SevenNet-0 (machine-learned potential) gives Mg2CdIn2SiO8 in Cm (remark: doubtful: the cell and its end members may not have kept one structure) a Cd₃In₂SiO₈–Mg₃In₂SiO₈ mixing energy (Cm endmembers as reference) of 7.251 meV/atom.